DFT results

r²SCAN predicts that Y3RhPt2Zn2In in Amm2 has a wavelength (dip in reflectance) of 530 nm and a reflectance (dip in reflectance) of 41 %.

r²SCAN gives millerite (NiS) in R3m a colour CIELAB (L*) of 79, a colour CIELAB (a*) of 0.00, a colour CIELAB (b*) of 3 and a colour CIELAB (C*) of 3.

r²SCAN predicts that LaMn6Al6 in Imm2 has an electrons per atom (filled shells, La 5d) of 2.7, a band centre from the Fermi level (filled shells, La 5d) of -2.39 eV, an electrons per atom (filled shells, La 4f) of 0.2, a band centre from the Fermi level (filled shells, La 4f) of -1.55 eV, an electrons per atom (filled shells, Mn 3d) of 5.6 and a band centre from the Fermi level (filled shells, Mn 3d) of -2.87 eV.

r²SCAN gives La8PdZn2 in C2/m a field gradient Vzz (Pd) of -2.57 ×10²¹ V/m², a field gradient's asymmetry (Pd) of 0.06, a quadrupole coupling size (Pd) of 41.0 MHz, a highest NQR line (Pd) of 12.3 MHz, a field gradient Vzz (Zn) of -2.72 ×10²¹ V/m² and a field gradient's asymmetry (Zn) of 0.33.

r²SCAN+U gives BaSr2Cu3O6 in P4/mmm a quadrupole coupling size (Sr) of 26.5 MHz and a highest NQR line (Sr) of 4.42 MHz.

r²SCAN+rVV10 predicts that Rb4NaNp3Se8 in R-3m has a formation energy of -1.64 eV/atom.

r²SCAN+rVV10 gives Ni5SiS2 in I4/mmm a mean Bader charge (Ni) of 0.10 e, a mean Bader charge (Si) of 0.47 e and a mean Bader charge (S) of -0.49 e.

r²SCAN predicts that Tl2HgPdF6 in Fm-3m has an electrons per atom (filled shells, Tl 6s) of 1.9, a band centre from the valence band top (filled shells, Tl 6s) of -3.88 eV, an electrons per atom (filled shells, Tl 6p) of 0.4, a band centre from the valence band top (filled shells, Tl 6p) of -4.52 eV, an electrons per atom (filled shells, Hg 5d) of 9.9 and a band centre from the valence band top (filled shells, Hg 5d) of -5.58 eV.

r²SCAN gives CuAgSn in Immm a width of hyperbolic range of 0.00 eV and a mean interband ε2 from 800 to 2500 nm of 56.

HSE predicts that AgCoRhF6 in P312 has a sizes of the largest moments within atomic spheres (Co) of 2.66 μB.

r²SCAN predicts that Eu2ZnN2 in I4/mmm has a nearest neighbours (Zn–N) of 1.88 Å and a nearest neighbours (Eu–N) of 2.40 Å.

r²SCAN gives Mn2TiSb in Fm-3m a site moments (Mn) of 3.43 μB and a site moments (Ti) of -1.37 μB.

r²SCAN+SOC gives VO(PO4) in P4/n a r2SCAN gap with the coupling of 2.34 eV.

r²SCAN predicts that ZrNbAu in P4/nmm has an electrons per atom (filled shells, Zr 4d) of 3.1, a band centre from the Fermi level (filled shells, Zr 4d) of -2.11 eV, an electrons per atom (filled shells, Nb 4d) of 4.3, a band centre from the Fermi level (filled shells, Nb 4d) of -1.55 eV, an electrons per atom (filled shells, Au 5d) of 9.6 and a band centre from the Fermi level (filled shells, Au 5d) of -5.24 eV.

r²SCAN+rVV10 predicts that CeHBrCl in P63mc has a mean Bader charge (Ce) of 1.93 e, a mean Bader charge (H) of -0.58 e, a mean Bader charge (Br) of -0.64 e and a mean Bader charge (Cl) of -0.70 e.

r²SCAN+rVV10 gives Rb3YAc2S6 in C2/m a mean Bader basin volume (Rb) of 28.6 Å³, a mean Bader basin volume (Y) of 15.1 Å³, a mean Bader basin volume (Ac) of 25.1 Å³ and a mean Bader basin volume (S) of 36.1 Å³.